First-principles data

| formula | case | theory | remark | lowest unoccupied level of the slab (after the step, with any gaseous product gone, relative to vacuum) [eV] |
|---|---|---|---|---|
| slab of Ge(111) whose top-layer atoms are each capped with one H | etch step (*Ge)SiHF2 + HF(g) → *GeH + SiHF3(g) (HF breaking the last Si-Ge back bond), cell area 1.25 nm² | r2SCAN+rVV10 | its k-points omit Γ, so the gap may be too wide | -3.20 |
| Si(100)-2×1 surface with one NH2 and one H per dimer and all NH2 groups aligned on one side of the row | reaction N-H* + GaMe3 → N-GaMe2* + CH4 (first ligand exchange), cell area 1.18 nm² | HSE06-D3(BJ)//r2SCAN+rVV10 | its k-points omit Γ, so the gap may be too wide | -3.16 |
| OH-terminated SiO2(101) (α-cristobalite, single silanols, 4.9 OH nm⁻²) | etch step (*O)SiF3 + COF2(g) → *OCOF + SiF4(g) (COF2 breaking the last Si-O back bond; once the site has reacted with 2 HF), cell area 1.63 nm² | HSE06-D3(BJ)//r2SCAN+rVV10 | - | -1.40 |